Simulation summary

[r2SCAN with HSE06 band edges] hexagonal perovskite barium nickelate, Y_Ba defect: number of unpaired electrons in the +1 charge state = 0.00, number of unpaired electrons in the 0 charge state = 1
[r2SCAN with HSE06 band edges] Cu2BeSnSe4 (I-4), Sb on Sn's site: number of unpaired electrons in the +1 charge state = 0.00, number of unpaired electrons in the 0 charge state = 1, number of unpaired electrons in the -1 charge state = 0.00
[r2SCAN with HSE06 band edges] m-zirconia, Cr_i defect (remark: further charges may be stable): number of unpaired electrons in the +5 charge state = 1, number of unpaired electrons in the +4 charge state = 2, number of unpaired electrons in the +3 charge state = 3, number of unpaired electrons in the +2 charge state = 4, number of unpaired electrons in the +1 charge state = 3
[r2SCAN with HSE06 band edges] zinc-blende silicon carbide, Cr_Si defect: number of unpaired electrons in the +2 charge state = 0.00, number of unpaired electrons in the +1 charge state = 1, number of unpaired electrons in the 0 charge state = 2
[r2SCAN with HSE06 band edges] double perovskite La2MgPtO6, Ca_La defect (remark: further charges may be stable): number of unpaired electrons in the 0 charge state = 1, number of unpaired electrons in the -1 charge state = 0.00
[r2SCAN with HSE06 band edges] LiTbSe2 (R-3m), N on Se's site (remark: further charges may be stable): number of unpaired electrons in the 0 charge state = 1, number of unpaired electrons in the -1 charge state = 0.00
[r2SCAN with HSE06 band edges] Ga4TiO8 (C2/m), Al_Ti defect (remark: further charges may be stable): number of unpaired electrons in the 0 charge state = 1, number of unpaired electrons in the -1 charge state = 0.00
[r2SCAN with HSE06 band edges] theta-alumina, Mg_Al defect, 4i Wyckoff site with reduced coordinates (0.34, 0, 0.18) (remark: further charges may be stable): number of unpaired electrons in the 0 charge state = 1, number of unpaired electrons in the -1 charge state = 0.00
[r2SCAN with HSE06 band edges] La2GaN3 (C2/c), Mg_La defect, 8f lattice site located at 0.24, 0.21, 0.85: number of unpaired electrons in the +2 charge state = 1, number of unpaired electrons in the +1 charge state = 0.00, number of unpaired electrons in the -1 charge state = 0.00
[r2SCAN with HSE06 band edges] Zn2Si2SbAs3 (C2), V_Si defect (remark: further charges may be stable): number of unpaired electrons in the +2 charge state = 0.00, number of unpaired electrons in the +1 charge state = 1, number of unpaired electrons in the 0 charge state = 0.00, number of unpaired electrons in the -2 charge state = 0.00, number of unpaired electrons in the -3 charge state = 1
[r2SCAN with HSE06 band edges] 3R beta-copper(I) thiocyanate (R3m), F_S defect (remark: further charges may be stable): number of unpaired electrons in the 0 charge state = 1, number of unpaired electrons in the -1 charge state = 0.00
[r2SCAN with HSE06 band edges] H-LaBO3 (P21/m), La vacancy (remark: further charges may be stable): number of unpaired electrons in the +1 charge state = 0.00, number of unpaired electrons in the -1 charge state = 0.00, number of unpaired electrons in the -2 charge state = 1, number of unpaired electrons in the -3 charge state = 0.00
[r2SCAN with HSE06 band edges] Ca2Al2O5 (Ima2), Al on Ca's site: number of unpaired electrons in the +1 charge state = 0.00, number of unpaired electrons in the 0 charge state = 1, number of unpaired electrons in the -1 charge state = 0.00
[r2SCAN+rVV10 with HSE06 band edges] h-BN (P63/mmc), Fe on B's site: number of unpaired electrons in the 0 charge state = 5, number of unpaired electrons in the -1 charge state = 4, number of unpaired electrons in the -2 charge state = 3
[r2SCAN with HSE06 band edges] GaAl3N4 (Pm), Mg on Al's site, site 1a at 0.5 0 0.33 (remark: further charges may be stable): number of unpaired electrons in the 0 charge state = 1, number of unpaired electrons in the -1 charge state = 0.00
[r2SCAN+rVV10 with HSE06 band edges] C20H14N2O2 (P-1), Cl on O's site, site 2i at 0.4 0.92 0.67 (remark: further charges may be stable): number of unpaired electrons in the +1 charge state = 0.00, number of unpaired electrons in the 0 charge state = 1